Relaxed structures from a DFT study of an N vacancy near the interface of h-BN on monolayer WSe2

They can include metastable forms and reference structures, such as a clean host or a free molecule. Learned potentials proposed many of the starting structures, and made any amorphous part.

A periodic cell (B84N83Se32W16, charge -1), relaxed in r2SCAN+rVV10:
215
Lattice="13.1978 0 0 0 11.4296 0 0 0 16.7688" pbc="T T T"
Se 6.185 4.13 1.549
Se 1.213 1.267 1.581
Se 4.509 1.277 1.584
Se 7.813 1.268 1.578
Se 11.111 1.278 1.585
Se 2.869 4.121 1.583
Se 9.466 4.123 1.577
Se 12.78 4.129 1.553
Se 1.212 6.989 1.587
Se 4.513 6.982 1.58
Se 7.809 6.988 1.582
Se 11.112 6.982 1.581
Se 2.882 9.843 1.553
Se 6.168 9.837 1.58
Se 9.48 9.846 1.551
Se 12.766 9.837 1.581
W 2.857 0.293 3.24
W 6.164 0.315 3.238
W 9.457 0.297 3.238
W 12.764 0.313 3.24
W 1.2 3.175 3.241
W 4.555 3.199 3.24
W 7.802 3.179 3.238
W 11.148 3.2 3.241
W 2.866 6.028 3.241
W 6.158 6.007 3.24
W 9.462 6.026 3.239
W 12.757 6.006 3.241
W 1.25 8.912 3.241
W 4.503 8.891 3.24
W 7.851 8.911 3.238
W 11.098 8.894 3.24
Se 1.214 1.266 4.901
Se 4.511 1.276 4.894
Se 7.812 1.268 4.897
Se 11.109 1.277 4.895
Se 2.869 4.12 4.9
Se 6.186 4.131 4.93
Se 9.465 4.123 4.901
Se 12.78 4.128 4.928
Se 1.211 6.99 4.896
Se 4.514 6.983 4.9
Se 7.811 6.989 4.896
Se 11.111 6.982 4.898
Se 2.883 9.843 4.927
Se 6.17 9.838 4.896
Se 9.479 9.846 4.925
Se 12.765 9.836 4.899
B 6.874 0.986 8.344
B 4.516 1.801 8.347
B 11.115 1.802 8.348
N 5.93 2.074 8.335
B 8.758 2.619 8.331
N 10.173 2.891 8.34
B 6.402 3.436 8.327
N 7.815 3.706 8.305
B 10.643 4.252 8.343
B 8.287 5.067 8.327
N 9.701 5.341 8.329
N 7.344 6.155 8.339
B 10.173 6.7 8.344
B 7.816 7.515 8.335
N 9.23 7.789 8.336
N 6.873 8.605 8.344
B 9.7 9.15 8.344
N 4.516 9.421 8.349
N 11.115 9.422 8.347
B 7.344 9.966 8.347
B 4.987 10.782 8.346
N 6.402 11.055 8.347
B 2.63 0.169 8.377
B 9.229 0.169 8.364
N 4.044 0.44 8.366
N 10.643 0.441 8.364
B 0.275 0.986 8.364
N 1.689 1.258 8.389
N 8.288 1.258 8.366
N 12.529 2.075 8.356
B 2.16 2.618 8.364
N 3.574 2.89 8.356
B 13 3.436 8.359
N 1.217 3.707 8.359
B 4.045 4.252 8.357
N 5.458 4.524 8.363
N 12.056 4.524 8.376
B 1.688 5.068 8.36
N 3.102 5.341 8.365
B 5.931 5.884 8.36
B 12.528 5.884 8.376
N 0.745 6.155 8.375
B 3.575 6.701 8.365
N 4.988 6.973 8.383
N 11.587 6.973 8.379
B 1.217 7.516 8.358
N 2.631 7.789 8.358
B 5.459 8.332 8.353
B 12.058 8.333 8.356
N 0.274 8.605 8.357
B 3.102 9.15 8.356
B 0.745 9.966 8.36
N 2.158 10.239 8.378
N 8.757 10.239 8.365
B 11.586 10.783 8.35
N 13.001 11.056 8.359
B 7.849 3.82 11.531
N 2.639 0.177 11.625
N 9.225 0.201 11.609
B 4.058 0.454 11.62
B 10.642 0.455 11.618
N 0.272 0.995 11.631
N 6.88 1.004 11.598
B 1.688 1.265 11.629
B 8.285 1.304 11.598
N 4.532 1.823 11.619
N 11.109 1.815 11.633
B 5.954 2.106 11.605
B 12.523 2.084 11.638
N 2.152 2.63 11.63
N 8.754 2.688 11.587
B 3.572 2.9 11.627
B 10.167 2.903 11.632
N 6.439 3.486 11.593
N 12.972 3.452 11.644
B 1.199 3.718 11.638
N 4.047 4.258 11.636
B 5.46 4.529 11.633
N 1.681 5.075 11.639
B 3.102 5.344 11.641
N 12.506 5.889 11.638
B 0.732 6.16 11.635
N 3.599 6.696 11.641
N 10.117 6.682 11.613
B 5.028 6.958 11.645
B 11.55 6.962 11.62
N 1.219 7.517 11.63
N 7.84 7.47 11.602
B 2.644 7.786 11.633
B 9.23 7.805 11.603
N 5.477 8.324 11.627
N 12.041 8.326 11.616
B 0.267 8.602 11.623
B 6.891 8.579 11.609
N 3.112 9.15 11.629
N 9.699 9.166 11.603
B 4.53 9.42 11.624
B 11.113 9.43 11.611
N 0.745 9.967 11.624
N 7.352 9.958 11.604
B 2.165 10.241 11.626
B 8.759 10.259 11.604
N 4.998 10.787 11.616
N 11.585 10.791 11.617
B 6.413 11.059 11.606
B 13 11.061 11.624
N 10.572 4.275 11.67
B 12.011 4.54 11.652
B 9.572 5.335 11.674
N 5.993 5.858 11.664
B 7.435 6.072 11.658
B 2.639 0.172 14.872
B 9.237 0.172 14.868
N 4.052 0.444 14.875
N 10.651 0.443 14.879
B 0.283 0.989 14.891
B 6.882 0.989 14.883
N 1.697 1.261 14.866
N 8.296 1.261 14.86
B 4.524 1.804 14.893
B 11.123 1.805 14.902
N 5.939 2.077 14.894
N 12.537 2.077 14.904
B 2.168 2.621 14.894
B 8.766 2.622 14.899
N 3.582 2.893 14.896
N 10.181 2.893 14.907
B 6.41 3.439 14.903
B 13.008 3.438 14.905
N 1.225 3.71 14.905
N 7.824 3.71 14.916
B 4.053 4.255 14.897
B 10.651 4.255 14.913
N 5.466 4.527 14.883
N 12.065 4.527 14.889
B 1.696 5.071 14.904
B 8.295 5.071 14.917
N 3.11 5.344 14.899
N 9.71 5.344 14.928
B 5.939 5.887 14.892
B 12.537 5.887 14.886
N 0.753 6.158 14.886
N 7.351 6.159 14.914
B 3.582 6.704 14.896
B 10.181 6.703 14.907
N 4.996 6.976 14.875
N 11.595 6.976 14.873
B 1.225 7.519 14.899
B 7.823 7.518 14.911
N 2.639 7.792 14.899
N 9.238 7.792 14.904
B 5.467 8.336 14.895
B 12.066 8.335 14.891
N 0.282 8.608 14.893
N 6.881 8.608 14.896
B 3.11 9.153 14.894
B 9.708 9.153 14.892
N 4.524 9.425 14.895
N 11.123 9.424 14.894
B 0.753 9.969 14.89
B 7.352 9.969 14.885
N 2.166 10.242 14.872
N 8.765 10.242 14.865
B 4.995 10.786 14.89
B 11.594 10.785 14.894
N 6.41 11.058 14.882
N 13.008 11.058 14.891

A periodic cell (B84N83Se32W16, net moment 1 μB), relaxed in r2SCAN+rVV10:
215
Lattice="13.1978 0 0 0 11.4296 0 0 0 16.7688" pbc="T T T"
Se 1.425 1.067 1.575
Se 4.725 1.072 1.574
Se 8.024 1.068 1.575
Se 11.325 1.072 1.574
Se 3.075 3.928 1.574
Se 6.378 3.927 1.574
Se 9.673 3.929 1.573
Se 12.976 3.926 1.574
Se 1.426 6.786 1.575
Se 4.725 6.782 1.575
Se 8.025 6.786 1.574
Se 11.323 6.782 1.575
Se 3.078 9.641 1.574
Se 6.375 9.644 1.574
Se 9.677 9.642 1.574
Se 12.973 9.643 1.574
W 3.078 0.116 3.24
W 6.374 0.118 3.239
W 9.677 0.117 3.239
W 12.973 0.117 3.24
W 1.427 2.973 3.24
W 4.727 2.977 3.24
W 8.026 2.974 3.24
W 11.326 2.977 3.24
W 3.075 5.832 3.24
W 6.378 5.831 3.24
W 9.673 5.832 3.239
W 12.976 5.83 3.24
W 1.428 8.692 3.24
W 4.727 8.688 3.24
W 8.027 8.691 3.239
W 11.325 8.689 3.24
Se 1.425 1.067 4.904
Se 4.725 1.072 4.905
Se 8.024 1.068 4.904
Se 11.325 1.072 4.905
Se 3.075 3.928 4.905
Se 6.378 3.927 4.905
Se 9.673 3.929 4.905
Se 12.976 3.926 4.905
Se 1.426 6.786 4.904
Se 4.725 6.782 4.904
Se 8.026 6.786 4.905
Se 11.323 6.782 4.903
Se 3.078 9.641 4.905
Se 6.375 9.644 4.904
Se 9.677 9.642 4.905
Se 12.973 9.643 4.905
N 5.874 2.134 8.341
N 12.473 2.134 8.347
B 8.702 2.678 8.345
N 10.116 2.949 8.345
B 6.346 3.495 8.331
B 12.944 3.495 8.347
N 1.161 3.766 8.349
N 7.759 3.766 8.316
B 3.988 4.311 8.346
B 10.586 4.311 8.332
N 5.402 4.583 8.342
N 12 4.583 8.348
B 1.631 5.127 8.348
B 8.23 5.127 8.321
N 3.046 5.4 8.343
N 9.645 5.4 8.31
N 7.286 6.215 8.329
B 10.116 6.76 8.339
B 7.759 7.575 8.337
N 2.575 7.849 8.35
N 9.173 7.849 8.334
B 9.644 9.209 8.344
N 4.46 9.481 8.349
N 11.059 9.481 8.347
B 7.288 10.025 8.348
B 4.931 10.842 8.349
B 11.53 10.842 8.349
N 6.345 11.115 8.344
N 12.944 11.115 8.346
B 2.574 0.229 8.37
B 9.172 0.229 8.365
N 3.988 0.5 8.363
N 10.586 0.5 8.361
B 0.218 1.046 8.359
B 6.817 1.046 8.352
N 1.632 1.318 8.384
N 8.231 1.318 8.376
B 4.46 1.861 8.353
B 11.058 1.861 8.35
B 2.103 2.677 8.364
N 3.517 2.949 8.357
B 5.874 5.944 8.35
B 12.472 5.944 8.362
N 0.688 6.215 8.362
B 3.518 6.76 8.356
N 4.931 7.032 8.376
N 11.53 7.032 8.375
B 1.16 7.576 8.356
B 5.403 8.392 8.358
B 12.001 8.392 8.361
N 0.218 8.664 8.36
N 6.817 8.664 8.351
B 3.045 9.209 8.351
B 0.689 10.025 8.353
N 2.102 10.298 8.358
N 8.701 10.298 8.354
N 2.58 0.234 11.624
N 9.166 0.258 11.624
B 4 0.512 11.624
B 10.583 0.51 11.624
N 0.214 1.051 11.624
N 6.822 1.062 11.624
B 1.63 1.322 11.624
B 8.227 1.362 11.624
N 4.475 1.881 11.624
N 11.052 1.87 11.624
B 12.465 2.14 11.624
B 5.898 2.165 11.624
N 2.095 2.686 11.624
N 8.696 2.747 11.625
B 3.514 2.957 11.624
B 10.111 2.958 11.624
N 6.382 3.546 11.625
N 12.915 3.508 11.624
B 1.142 3.774 11.624
B 7.795 3.886 11.626
N 3.987 4.315 11.624
N 10.517 4.329 11.624
B 5.401 4.587 11.624
B 11.955 4.596 11.624
N 1.622 5.132 11.623
B 3.043 5.401 11.624
B 9.516 5.385 11.624
N 5.93 5.916 11.623
N 12.448 5.945 11.624
B 7.369 6.129 11.622
B 0.674 6.217 11.624
N 10.057 6.737 11.624
N 3.539 6.754 11.623
B 4.967 7.017 11.623
B 11.492 7.017 11.624
N 7.78 7.525 11.623
N 1.16 7.574 11.624
B 2.584 7.843 11.624
B 9.17 7.86 11.624
N 5.418 8.382 11.623
N 11.981 8.382 11.624
B 6.831 8.636 11.623
B 0.208 8.659 11.624
N 3.053 9.207 11.624
N 9.64 9.221 11.624
B 4.471 9.478 11.624
B 11.054 9.485 11.624
N 0.686 10.023 11.624
N 7.293 10.015 11.624
B 2.106 10.298 11.624
B 8.7 10.316 11.624
N 4.94 10.845 11.624
N 11.526 10.847 11.624
B 6.354 11.116 11.624
B 12.941 11.117 11.624
B 2.574 0.229 14.877
B 9.173 0.229 14.882
N 3.988 0.5 14.884
N 10.587 0.5 14.888
B 0.219 1.045 14.889
B 6.818 1.045 14.896
N 1.633 1.317 14.863
N 8.231 1.318 14.872
B 4.46 1.861 14.894
B 11.059 1.861 14.898
N 5.875 2.134 14.907
N 12.474 2.134 14.901
B 2.104 2.677 14.883
B 8.703 2.678 14.902
N 3.518 2.949 14.89
N 10.117 2.949 14.903
B 6.346 3.495 14.917
B 12.944 3.494 14.901
N 1.161 3.766 14.898
N 7.76 3.765 14.932
B 3.989 4.31 14.901
B 10.587 4.311 14.916
N 5.402 4.583 14.905
N 12.001 4.583 14.9
B 1.632 5.127 14.899
B 8.231 5.127 14.926
N 3.046 5.399 14.904
N 9.646 5.4 14.937
B 5.875 5.943 14.897
B 12.473 5.943 14.885
N 0.689 6.215 14.885
N 7.287 6.215 14.918
B 3.518 6.76 14.891
B 10.117 6.759 14.908
N 4.932 7.032 14.871
N 11.531 7.032 14.872
B 1.161 7.575 14.89
B 7.76 7.575 14.91
N 2.575 7.848 14.897
N 9.174 7.848 14.913
B 5.404 8.392 14.888
B 12.002 8.392 14.886
N 0.219 8.664 14.887
N 6.818 8.664 14.896
B 3.046 9.209 14.896
B 9.645 9.209 14.903
N 4.461 9.481 14.897
N 11.06 9.481 14.9
B 0.689 10.025 14.894
B 7.288 10.025 14.899
N 2.103 10.298 14.889
N 8.702 10.298 14.893
B 4.932 10.842 14.898
B 11.53 10.842 14.899
N 6.346 11.114 14.904
N 12.945 11.114 14.902

A periodic cell (B84N83Se32W16, charge +1), relaxed in r2SCAN+rVV10:
215
Lattice="13.1978 0 0 0 11.4296 0 0 0 16.7688" pbc="T T T"
Se 1.246 0.949 1.575
Se 7.845 0.949 1.575
Se 4.547 0.955 1.575
Se 11.147 0.955 1.575
Se 2.896 3.811 1.574
Se 6.198 3.809 1.575
Se 9.495 3.811 1.574
Se 12.798 3.809 1.575
Se 1.248 6.67 1.575
Se 4.545 6.664 1.575
Se 7.847 6.67 1.575
Se 11.144 6.664 1.575
Se 2.899 9.524 1.575
Se 6.195 9.526 1.574
Se 9.498 9.524 1.575
Se 12.794 9.526 1.574
W 2.899 -0.001 3.24
W 6.196 0 3.24
W 9.498 0 3.24
W 12.795 0 3.24
W 1.249 2.855 3.24
W 4.547 2.86 3.24
W 7.848 2.856 3.24
W 11.147 2.86 3.24
W 2.896 5.715 3.24
W 6.198 5.714 3.24
W 9.495 5.715 3.239
W 12.797 5.714 3.24
W 1.248 8.575 3.24
W 4.548 8.57 3.24
W 7.847 8.575 3.24
W 11.147 8.571 3.24
Se 1.246 0.949 4.904
Se 7.845 0.949 4.904
Se 4.548 0.955 4.904
Se 11.147 0.955 4.904
Se 2.896 3.811 4.905
Se 6.199 3.809 4.904
Se 9.495 3.811 4.905
Se 12.798 3.809 4.904
Se 1.248 6.67 4.904
Se 4.545 6.664 4.904
Se 7.847 6.67 4.904
Se 11.144 6.664 4.904
Se 2.899 9.524 4.904
Se 6.195 9.526 4.905
Se 9.498 9.524 4.904
Se 12.794 9.526 4.905
B 12.997 3.528 8.349
N 1.213 3.8 8.35
N 3.098 5.433 8.348
N 2.627 7.882 8.349
B 3.097 9.243 8.347
B 0.742 10.059 8.347
N 6.398 11.149 8.347
N 12.996 11.148 8.342
B 2.626 0.263 8.368
B 9.226 0.263 8.373
N 4.041 0.534 8.375
N 10.639 0.534 8.378
B 0.271 1.079 8.351
B 6.87 1.079 8.356
N 1.685 1.352 8.377
N 8.284 1.352 8.386
B 4.511 1.894 8.36
B 11.112 1.894 8.362
N 5.926 2.168 8.357
N 12.525 2.167 8.351
B 2.155 2.711 8.359
B 8.756 2.711 8.37
N 3.57 2.983 8.363
N 10.169 2.983 8.375
B 6.396 3.528 8.359
N 7.812 3.801 8.373
B 4.039 4.344 8.354
B 10.641 4.344 8.36
N 5.454 4.617 8.376
N 12.053 4.617 8.368
B 1.683 5.161 8.351
B 8.283 5.161 8.367
N 9.697 5.434 8.367
B 5.924 5.978 8.381
B 12.525 5.978 8.373
N 0.74 6.248 8.376
N 7.34 6.249 8.399
B 3.569 6.794 8.354
B 10.17 6.795 8.363
N 4.984 7.066 8.387
N 11.583 7.067 8.386
B 1.213 7.609 8.357
B 7.812 7.611 8.369
N 9.226 7.882 8.364
B 5.455 8.427 8.363
B 12.055 8.427 8.36
N 0.271 8.698 8.359
N 6.87 8.698 8.369
B 9.698 9.245 8.352
N 4.513 9.515 8.351
N 11.111 9.515 8.352
B 7.341 10.06 8.352
N 2.155 10.332 8.359
N 8.754 10.332 8.365
B 4.983 10.876 8.351
B 11.583 10.876 8.35
N 2.626 0.269 11.623
N 9.215 0.278 11.623
B 4.04 0.541 11.623
B 10.633 0.539 11.623
N 0.263 1.086 11.623
N 6.868 1.089 11.623
B 1.68 1.356 11.623
B 8.272 1.365 11.623
N 4.519 1.909 11.623
N 11.1 1.905 11.623
B 5.931 2.174 11.623
B 12.52 2.174 11.623
N 2.15 2.72 11.623
N 8.745 2.757 11.623
B 3.564 2.988 11.623
B 10.167 2.984 11.623
N 12.977 3.539 11.623
N 6.422 3.562 11.623
B 1.203 3.808 11.623
B 7.812 3.819 11.623
N 4.044 4.351 11.623
N 10.591 4.36 11.623
B 5.444 4.619 11.623
B 12.039 4.629 11.623
N 1.679 5.167 11.623
B 3.094 5.439 11.623
B 9.674 5.436 11.623
N 5.962 5.963 11.623
N 12.509 5.98 11.623
B 7.348 6.241 11.623
B 0.737 6.255 11.623
N 3.581 6.793 11.623
N 10.127 6.775 11.624
B 4.992 7.069 11.623
B 11.571 7.061 11.624
N 1.21 7.612 11.623
N 7.819 7.575 11.623
B 2.628 7.885 11.623
B 9.222 7.895 11.623
N 5.459 8.422 11.623
N 12.038 8.421 11.624
B 0.264 8.699 11.624
B 6.864 8.691 11.623
N 3.098 9.245 11.623
N 9.688 9.245 11.623
B 4.509 9.519 11.623
B 11.107 9.519 11.624
N 0.735 10.061 11.623
N 7.338 10.052 11.623
B 2.152 10.336 11.623
B 8.747 10.341 11.623
N 4.984 10.879 11.623
N 11.573 10.88 11.623
B 6.394 11.147 11.623
B 12.991 11.152 11.623
N 7.34 6.249 14.849
B 2.626 0.262 14.88
B 9.226 0.263 14.875
N 4.04 0.534 14.873
N 10.639 0.534 14.87
B 0.271 1.078 14.897
B 6.869 1.079 14.892
N 1.684 1.351 14.871
N 8.283 1.352 14.861
B 4.511 1.894 14.888
B 11.112 1.893 14.886
N 5.926 2.167 14.89
N 12.525 2.167 14.897
B 2.155 2.711 14.889
B 8.755 2.71 14.878
N 3.57 2.983 14.885
N 10.169 2.983 14.873
B 6.396 3.527 14.889
B 12.996 3.527 14.898
N 1.212 3.8 14.898
N 7.811 3.8 14.875
B 4.039 4.344 14.894
B 10.641 4.343 14.888
N 5.454 4.617 14.872
N 12.052 4.617 14.88
B 1.683 5.16 14.897
B 8.282 5.161 14.881
N 3.098 5.433 14.9
N 9.696 5.433 14.88
B 5.924 5.978 14.867
B 12.525 5.977 14.875
N 0.74 6.248 14.872
B 3.569 6.794 14.893
B 10.17 6.795 14.884
N 4.984 7.066 14.861
N 11.582 7.066 14.862
B 1.212 7.609 14.891
B 7.811 7.611 14.879
N 2.627 7.882 14.899
N 9.226 7.882 14.884
B 5.454 8.427 14.885
B 12.055 8.427 14.887
N 0.27 8.698 14.888
N 6.87 8.698 14.879
B 3.097 9.243 14.901
B 9.697 9.244 14.896
N 4.512 9.515 14.897
N 11.111 9.515 14.896
B 0.741 10.059 14.9
B 7.34 10.06 14.896
N 2.155 10.332 14.889
N 8.754 10.332 14.883
B 4.982 10.876 14.897
B 11.583 10.876 14.897
N 6.398 11.148 14.9
N 12.996 11.148 14.905

A periodic cell (B84N83Se32W16, net moment 1 μB), relaxed in r2SCAN+rVV10:
215
Lattice="13.1978 0 0 0 11.4296 0 0 0 16.7688" pbc="T T T"
Se 1.375 1.131 1.575
Se 4.676 1.136 1.574
Se 7.974 1.132 1.575
Se 11.275 1.136 1.574
Se 3.026 3.992 1.574
Se 6.329 3.991 1.574
Se 9.624 3.992 1.573
Se 12.928 3.99 1.574
Se 4.675 6.846 1.575
Se 7.976 6.85 1.574
Se 11.274 6.846 1.575
Se 1.377 6.85 1.574
Se 3.03 9.705 1.574
Se 6.326 9.707 1.574
Se 9.628 9.705 1.574
Se 12.924 9.707 1.574
W 3.028 0.18 3.239
W 6.325 0.182 3.239
W 9.627 0.181 3.239
W 12.924 0.181 3.24
W 1.378 3.038 3.24
W 4.678 3.041 3.24
W 7.977 3.038 3.24
W 11.276 3.041 3.24
W 3.026 5.896 3.24
W 6.328 5.895 3.239
W 9.624 5.895 3.239
W 12.927 5.895 3.239
W 1.379 8.756 3.239
W 4.678 8.752 3.239
W 7.978 8.755 3.239
W 11.276 8.753 3.239
Se 1.376 1.131 4.904
Se 4.676 1.136 4.904
Se 7.975 1.132 4.904
Se 11.275 1.136 4.904
Se 3.026 3.992 4.905
Se 6.329 3.991 4.905
Se 9.624 3.993 4.906
Se 12.928 3.99 4.905
Se 4.675 6.846 4.904
Se 7.976 6.85 4.905
Se 11.274 6.846 4.904
Se 1.377 6.85 4.904
Se 3.029 9.705 4.905
Se 6.326 9.707 4.904
Se 9.628 9.705 4.905
Se 12.924 9.707 4.905
B 11.073 1.843 8.35
N 5.888 2.116 8.341
N 12.487 2.116 8.347
B 8.716 2.66 8.344
N 10.13 2.931 8.342
B 6.36 3.477 8.332
B 12.958 3.477 8.347
N 1.175 3.748 8.347
N 7.774 3.748 8.314
B 4.003 4.292 8.347
B 10.601 4.293 8.334
N 5.416 4.565 8.347
B 1.646 5.109 8.348
B 8.245 5.109 8.323
N 3.06 5.382 8.345
N 9.659 5.382 8.313
N 7.301 6.197 8.33
B 10.13 6.742 8.341
B 7.773 7.557 8.337
N 2.589 7.831 8.349
N 9.188 7.83 8.335
N 6.831 8.646 8.349
B 9.658 9.191 8.345
N 4.474 9.463 8.347
N 11.073 9.463 8.346
B 7.302 10.007 8.349
B 4.945 10.824 8.349
B 11.544 10.824 8.349
N 6.359 11.097 8.346
N 12.958 11.097 8.347
B 2.588 0.211 8.371
B 9.187 0.211 8.367
N 4.002 0.482 8.363
N 10.601 0.482 8.361
B 0.232 1.028 8.359
B 6.832 1.028 8.354
N 1.646 1.299 8.384
N 8.245 1.3 8.377
B 4.474 1.843 8.352
B 2.118 2.659 8.362
N 3.532 2.931 8.354
N 12.015 4.565 8.351
B 5.888 5.925 8.352
B 12.486 5.926 8.364
N 0.703 6.197 8.361
B 3.532 6.742 8.357
N 4.946 7.014 8.377
N 11.544 7.014 8.376
B 1.175 7.558 8.355
B 5.417 8.374 8.357
B 12.016 8.374 8.359
N 0.232 8.646 8.356
B 3.06 9.191 8.351
B 0.703 10.007 8.353
N 2.116 10.28 8.361
N 8.715 10.28 8.358
N 2.595 0.215 11.624
N 9.18 0.239 11.624
B 4.014 0.493 11.624
B 10.598 0.491 11.624
N 0.229 1.032 11.624
N 6.837 1.043 11.624
B 1.645 1.303 11.624
B 8.241 1.343 11.624
N 4.49 1.862 11.624
N 11.066 1.851 11.624
B 5.912 2.146 11.624
B 12.479 2.121 11.624
N 2.109 2.667 11.624
N 8.711 2.728 11.624
B 3.528 2.938 11.624
B 10.125 2.939 11.624
N 6.397 3.527 11.624
N 12.929 3.489 11.624
B 1.156 3.755 11.624
B 7.81 3.868 11.624
N 4.002 4.296 11.624
N 10.532 4.31 11.624
B 5.415 4.568 11.624
B 11.969 4.577 11.624
N 1.637 5.113 11.624
B 3.057 5.382 11.624
B 9.531 5.366 11.624
N 5.944 5.897 11.624
N 12.462 5.926 11.624
B 7.383 6.11 11.624
B 0.688 6.198 11.624
N 3.553 6.735 11.624
N 10.071 6.718 11.623
B 4.981 6.997 11.624
B 11.506 6.998 11.623
N 7.795 7.506 11.624
N 1.174 7.555 11.624
B 2.599 7.824 11.624
B 9.184 7.841 11.623
N 5.432 8.363 11.623
N 11.995 8.363 11.624
B 0.222 8.64 11.624
B 6.846 8.617 11.624
N 3.068 9.188 11.624
N 9.654 9.202 11.624
B 4.485 9.459 11.623
B 11.068 9.466 11.624
N 0.7 10.004 11.624
N 7.308 9.996 11.624
B 2.12 10.279 11.624
B 8.715 10.297 11.624
N 4.954 10.826 11.624
N 11.54 10.828 11.624
B 6.369 11.098 11.624
B 12.956 11.098 11.624
B 2.589 0.21 14.877
B 9.188 0.21 14.881
N 4.003 0.481 14.885
N 10.602 0.481 14.888
B 0.234 1.027 14.889
B 6.833 1.027 14.894
N 1.648 1.299 14.864
N 8.246 1.299 14.872
B 4.476 1.842 14.896
B 11.074 1.842 14.899
N 5.89 2.115 14.906
N 12.489 2.115 14.902
B 2.119 2.658 14.886
B 8.717 2.659 14.904
N 3.533 2.93 14.894
N 10.132 2.93 14.906
B 6.361 3.476 14.916
B 12.959 3.476 14.901
N 1.176 3.747 14.901
N 7.775 3.747 14.933
B 4.004 4.292 14.9
B 10.602 4.292 14.915
N 5.417 4.564 14.901
N 12.016 4.564 14.896
B 1.647 5.108 14.899
B 8.246 5.108 14.925
N 3.061 5.381 14.902
N 9.661 5.381 14.935
B 5.89 5.925 14.895
B 12.488 5.925 14.883
N 0.704 6.196 14.886
N 7.302 6.196 14.918
B 3.534 6.741 14.89
B 10.132 6.741 14.907
N 4.947 7.013 14.871
N 11.546 7.013 14.872
B 1.176 7.557 14.892
B 7.775 7.556 14.911
N 2.59 7.83 14.898
N 9.189 7.83 14.912
B 5.418 8.373 14.89
B 12.017 8.373 14.888
N 0.234 8.645 14.891
N 6.832 8.645 14.898
B 3.061 9.19 14.896
B 9.66 9.19 14.902
N 4.476 9.462 14.9
N 11.075 9.462 14.902
B 0.704 10.006 14.894
B 7.303 10.006 14.898
N 2.118 10.279 14.887
N 8.717 10.279 14.89
B 4.947 10.823 14.898
B 11.545 10.823 14.899
N 6.361 11.096 14.901
N 12.96 11.096 14.901
